Computed values

We ran ωB97M-V/C-PCM//B3LYP-D4 on the aqueous reaction H2O2 + SiH4 → H2O + SiH3(OH) (undissociated molecules at 1 mol/L in pure water, no explicit solvent) (remark: checked against only a few measurements) and found that its Δ_rG(25 °C) is -410.1 kJ mol⁻¹. We ran r²SCAN-D4/SMD//B3LYP-D4 on the aqueous reaction CH3C(O)OOH + GeF(SiH3)3 → CH3COOH + GeF(SiH3)2(OSiH3) (undissociated molecules at 1 mol/L in pure water, no explicit solvent) (remark: checked against only a few measurements) and found that its Δ_rG(25 °C) is -423.4 kJ mol⁻¹. When the aqueous reaction with reactants H₂O and SiH₂(OH)(SiH₂SiH₃) and products SiH₂(OH)₂ and Si₂H₆ (1 M undissociated species in pure water, implicit solvent only) is calculated with LC-ωPBE-D3(BJ)/SMD//B3LYP-D4 (remark: checked against only a few measurements), the Δ_rG(25 °C) is -100.3 kJ mol⁻¹. We ran PBE0-D3(BJ)/SMD//B3LYP-D4 on the transformation of H₃PO₄ + GeH₂(GeH₃)₂ into P(O)(OH)₂(OGeH(GeH₃)₂) + H₂ with H2O as the solvent (1 M undissociated species in pure water, implicit solvent only) (remark: checked against only a few measurements) and found that its Δ_rG(25 °C) is -2.0 kJ mol⁻¹. We ran LC-ωPBE-D3(BJ)/SMD//B3LYP-D4 on the transformation of CH₃COOH + SiF₂(OH)(OSiH₃) into SiF₂(OH)(OC(O)(CH₃)) + SiH₃(OH) with H2O as the solvent (1 M undissociated species in pure water, implicit solvent only) (remark: checked against only a few measurements) and found that its Δ_rG(25 °C) is 38.0 kJ mol⁻¹. When the aqueous reaction with reactants HF and Ge(OH)₄ and products H₂O and GeF(OH)₃ (1 M undissociated species in pure water, implicit solvent only) is calculated with LC-ωPBE-D3(BJ)/SMD//B3LYP-D4 (remark: checked against only a few measurements; the continuum hydrates HF too weakly), the Δ_rG(25 °C) is -21.7 kJ mol⁻¹. When the aqueous process that converts HF + Sc(OH)₂(OSc(OH)₂(H₂O))(H₂O) to ScF(OH)₂(H₂O) + Sc(OH)₃(H₂O) (1 M undissociated species in pure water, implicit solvent only) is calculated with ωB97M-V/SMD//B3LYP-D4 (remark: checked against only a few measurements; the continuum hydrates HF too weakly), the Δ_rG(25 °C) is -31.1 kJ mol⁻¹ and the electronic reaction energy is -17.3 kJ mol⁻¹. When the aqueous reaction with reactants CH₃C(O)OOH and GeH₂(SiH₃)₂ and products CH₃COOH and GeH(OH)(SiH₃)₂ (1 M undissociated species in pure water, implicit solvent only) is calculated with r²SCAN-D4/SMD//B3LYP-D4 (remark: checked against only a few measurements), the Δ_rG(25 °C) is -336.5 kJ mol⁻¹.